{"compound": "monoclinic In2Ag5F12", "space_group": "C2/m", "method": "r2SCAN", "effective density of states in the valence band at 300 K [cm⁻³]": 1.1e+21, "energy offset ΔE to the next same-spin valence band [eV]": 0.05, "energy separation between the spin-up and spin-down valence-band maxima [eV]": 0.02}
{"compound": "trigonal PuInSrO6", "space_group": "P-31c", "method": "r2SCAN", "effective density of states in the valence band at 300 K [cm⁻³]": 3.1e+20, "energy offset ΔE to the next same-spin valence band [eV]": 0.01, "energy separation between the spin-up and spin-down valence-band maxima [eV]": 0.04}
{"compound": "tetragonal RhRb2Br2F4", "space_group": "I4/mmm", "method": "r2SCAN", "effective density of states in the valence band at 300 K [cm⁻³]": 1.2e+20, "energy offset ΔE to the next same-spin valence band [eV]": 0.00, "energy separation between the spin-up and spin-down valence-band maxima [eV]": 0.18}
{"compound": "triclinic Co3Ca5Si4O16", "space_group": "P-1", "method": "r2SCAN+U", "effective density of states in the valence band at 300 K [cm⁻³]": 1.2e+20, "energy offset ΔE to the next same-spin valence band [eV]": 0.12, "energy separation between the spin-up and spin-down valence-band maxima [eV]": 0.07}